ScPt5In2 (#139); r²SCAN; mean atomic volume 16.7 A^3/atom